Calculated properties

Li2CeCu2S4 (C2/m) | DFT-r2SCAN | effective mass of holes in the b direction 0.53 m_e | mh* (12° from c*) 14 m_e | hole eff. mass (12° from a) 40 m_e
orthorhombic Y₆Ag₅Bi (Immm) | DFT-r2SCAN (remark: metallic, and in good metals electrons carry most of the heat) | bulk modulus divided by modulus of rigidity 2.74 | longitudinal speed of sound 3.78 km s⁻¹ | transverse speed of sound 1.87 km s⁻¹ | average acoustic velocity 2.10 km s⁻¹ | θD 215 K | minimum phonon thermal conductivity 0.49 W/m-K
hexagonal Ti₃S₄ (P6₃/m) | DFT-r2SCAN | R(450 nm) 31 % | R(550 nm) 34 % | R(633 nm) 39 % | R(650 nm) 39 %
orthorhombic V₃W₃Mo₂ (Immm) | DFT-r2SCAN | interband part of Im ε(ω) at a photon energy of 3 eV 21 | interband part of Im ε(ω) at a photon energy of 5 eV 20
rhombohedral Ba₃BeZr₆Cl₁₈ (R3̄c) | r2SCAN+rVV10 | in-plane electron effective mass m*ab 14 m_e | effective electron mass in the c direction 2.4 m_e
half-Heusler TiRhSb (F4̄3m) | DFT-r2SCAN | ΔE_hull 0.0 meV per atom | atomisation energy per atom 5.16 eV per atom | density 7.96 g/cm3 | ΔEf with SOC -0.937 eV per atom
cubic SmCu₃Fe₄O₁₂ (Im3̄) | r2SCAN+U | 2p-projected electron count per O site in the occupied bands 5.0 | band center ε_2p − E_VBM of occupied O states -2.96 eV
rhombohedral SrAl₂O(BO₃)₂ (R3̄c) | GW (G0W0 from r2SCAN) | calculated electronic band gap 8.16 eV
tetragonal Tl₂TeAt₄ (I4/mmm) | r2SCAN+rVV10 | ΔE_hull 49 meV per atom | density 7.53 g/cm3 | ΔEf with SOC -0.213 eV per atom
orthorhombic SrAgGa (Pnma) | DFT-r2SCAN | average Bader volume of Sr 20.0 Å^3 | average Bader volume of Ag 28.0 Å^3 | average Bader volume of Ga 25.3 Å^3
La2CoAl4Ge2 (I4/mmm) | DFT-r2SCAN | La 5d partial density of states at the Fermi level per eV per La atom 0.51 | La 4f partial density of states at the Fermi level per eV per La atom 0.083 | Co 3d partial density of states at the Fermi level per eV per Co atom 0.25 | Al 3p partial density of states at the Fermi level per eV per Al atom 0.081 | Ge 4s partial density of states at the Fermi level per eV per Ge atom 0.007 | Ge 4p partial density of states at the Fermi level per eV per Ge atom 0.18
orthorhombic Ni₃Zn₂Si (Cmmm) | DFT-r2SCAN | atomic volume 11.3 Å^3/atom
orthorhombic V₁₁Ru (Immm) | DFT-r2SCAN | Fermi-level density of states 1.27 per eV per atom
PdF2 (Pa-3) | DFT-r2SCAN | bulk modulus divided by modulus of rigidity 3.34 | longitudinal speed of sound 5.09 km s⁻¹ | transverse speed of sound 2.35 km s⁻¹ | average acoustic velocity 2.65 km s⁻¹ | θD 339 K | minimum phonon thermal conductivity 1.0 W/m-K
Rb2TiI4F2 (C2/m) | r2SCAN+rVV10 shifted to the HSE06 gap | RI (long-wavelength limit) 2.05 | clamped-ion dielectric permittivity ε(∞) 4.19 | index of refraction n for 589 nm light 2.74 | long-wavelength birefringence 0.411 | birefringence Δn at 589 nm 1.591 | direct optical absorption onset E_onset at 1 μm⁻¹ 2.05 eV
PrYNBr3 (C2/m) | r2SCAN+rVV10 | conduction-band mass along the layers 1.5 m_e | conduction-band density-of-states effective mass 1.5 m_e | electron effective density of states (Nc) at 300 K 4.6e+19 per cm³ | ΔE to next CB 1.35 eV | effective mass of a hole (m*h) 2.5 m_e | hole mass mh along the layers 1.7 m_e
orthorhombic BaPtS₂ (Cmcm) | r2SCAN+rVV10 | electron effective mass 0.64 m_e
rhombohedral YPtAuZn (R3m) | DFT-r2SCAN | hyperbolic spectral bandwidth Δ(ħω) 0.00 eV | average interband contribution to Im(ε) in the 800–2500 nm range 31
tetragonal Mg₂ZrRh₄Sn (P4/mmm) | DFT-r2SCAN | distance between the nearest magnesium and rhodium atoms 2.73 Å | distance between the nearest rhodium and tin atoms 2.73 Å | distance between the nearest zirconium and rhodium atoms 2.75 Å
tetragonal NiPt₂ (I4/mmm) | DFT-r2SCAN | K0 247 GPa
Sc2MgIn5 (Pbam) | DFT-r2SCAN | Mg quadrupolar coupling constant CQ (absolute value) 3.61 MHz | highest pure quadrupole resonance frequency of magnesium 1.07 MHz
Li3Ce2YSe6 (C2/m) | DFT-r2SCAN | atomic volume 24.8 Å^3/atom
monoclinic La₆Ge₂AsSe₃ (C2/m) | r2SCAN+rVV10 | distance between the nearest lanthanum and germanium atoms 3.01 Å | distance between the nearest lanthanum and arsenic atoms 3.05 Å | distance between the nearest lanthanum and selenium atoms 3.12 Å
Sb2AsS4Cl (C2/m) | r2SCAN+rVV10 | 3p-projected electron count per S site in the occupied bands 4.5 | band center ε_3p − E_VBM of occupied S states -2.93 eV | 3p-projected electron count per Cl site in the occupied bands 5.5 | band center ε_3p − E_VBM of occupied Cl states -2.66 eV